* UNiP2 [No. 129]: PET-OMat-S (machine-learned potential) energy of formation -0.82 eV/atom
* LiCuGa2Te4 [I-42m]: PET-OMat-S (machine-learned potential) elastic constant C44 23.33 GPa, Poisson's ratio (Hill average) 0.288, longitudinal speed of sound in a polycrystal 3.464 km/s, transverse speed of sound in a polycrystal 1.891 km/s, elastic Debye temperature 204.0 K
* HgTi2C [R-3m]: PET-OMat-S (machine-learned potential) volume 15.0 Å³/atom
* Ru7Al3 [No. 12], lattice parameters set to Ru7Ga3 values: GGA-PBEsol calculated band gap 0.00 eV
* LaAlSiO [No. 186], under 5 GPa: r2SCAN0 calculated band gap 1.78 eV
* MoNi3Cu4 [No. 115], lattice parameters set to CoNi3Cu4 values: DFT-LDA density of states within about 0.2 eV of the Fermi level 1.055 states/eV per atom
* WMo3Se3Te5 [No. 156]: PET-OMat-S (machine-learned potential) (remark: doubtful: it includes the strain energy of another functional's geometry) energy of formation -0.35 eV/atom
* Co2Pt2Ni3 [No. 166], [1-100] axis strained uniaxially by -3.6%: r2SCAN meta-GGA volume 12.2 Å³/atom
* Ba2HfSTe2Se [Immm], -0.8% biaxial strain in the (010) plane: GLLB-SC calculated smallest direct gap 0.884 eV
* Ta2P [No. 62]: PET-OMat-S (machine-learned potential) (remark: without LO-TO splitting) top optical phonon 405 cm-1
* ZrRuFeSn [No. 129]: BLYP density of states within about 0.4 eV of the Fermi level 0.356 states/eV per atom
* MnCo2Zn3 [No. 65], biaxially strained by +1% in the (001) plane, cell otherwise fixed: PBEsol+DMFT largest lasting moment of a d shell in the paramagnet 3.173 μB, largest instantaneous moment of a d shell 3.365 μB
* AgIn2AsS4 [Pmn21]: HSE06 hybrid DFT calculated band gap 0.00 eV
* PbInAlF6 [No. 149]: HSE06+BSE binding energy of the lowest direct exciton 1.088 eV, energy of the lowest bright exciton 3.228 eV, refractive index at 589 nm with excitons 1.991
* Ag4InBi [No. 216]: HSE06 hybrid DFT (remark: without LO-TO splitting) top optical phonon 209 cm-1
* B4P3Bi [No. 121]: r2SCAN meta-GGA mean electron mass 0.22 m_e
* Sn2HfGeO6 [No. 146]: rev-vdW-DF2 hole mass (harmonic mean over directions) 0.521 m_e
* NbS [No. 109]: HSE06 hybrid DFT (remark: doubtful: it includes the strain energy of another functional's geometry) energy of formation -1.07 eV/atom
* Bi5GeS4 [I4/m]: GGA-PBEsol calculated band gap 0.00 eV
* CsKH2Br4 [No. 97]: GGA-PBEsol calculated band gap 4.37 eV
* Ti6CoAg [No. 139]: r2SCAN-L calculated band gap 0.00 eV
* Sr2Ir [No. 12]: PET-OMAD-S (machine-learned potential) volume 30.4 Å³/atom
* NbMoRuIr [No. 216]: GGA-PBEsol net moment 0.07 μB/atom
* SrRu2Se6 [No. 162]: GGA-PBEsol lowest optical phonon at the zone centre (negative if imaginary) -63.14 cm⁻¹, reflectance at 589 nm 45.53 %, refractive index at 589 nm 3.450, extinction coefficient at 589 nm 2.352, refractive index at 193 nm 1.840, extinction coefficient at 193 nm 1.563
* Mg2CdZn2S5 [No. 119]: GGA-PBEsol volume 21.6 Å³/atom
* CaCoAuSi2 [No. 119]: DFT-LDA net moment 0.14 μB/atom
* CrRh2Te4 [C2/m], -1% biaxial strain in the (100) plane: GGA-PBEsol lattice constant a 12.84 Å, lattice constant b 3.976 Å, lattice constant c 6.901 Å, density 8.483 g/cm³, mean distance to the nearest neighbour 2.645 Å, shortest distance from Rh to its first shell of neighbours 2.621 Å
* MgV2O2F8 [No. 12], biaxially strained by +2% in the (001) plane, cell otherwise fixed: PET-OMAD-S+D3(BJ) (machine-learned potential) energy relative to the unstrained cell 2.775 meV/atom, mean in-plane stress, positive in tension 1.546 GPa
* ThSi2-type YSi2: optB88-vdW+SOC density of states within about 0.2 eV of the Fermi level 0.403 states/eV per atom
* HfV2SnS8 [No. 10]: rVV10 energy of formation -0.96 eV/atom
* GeMo2C2Sn [No. 119]: PET-MAD-S 1.6 (machine-learned potential) energy of formation 0.83 eV/atom
* zeta-Fe2N-type CV2: PBEsol+DMFT largest lasting moment of a d shell in the paramagnet 0.091 μB, largest instantaneous moment of a d shell 1.794 μB, mass enhancement of the quasiparticles 1.220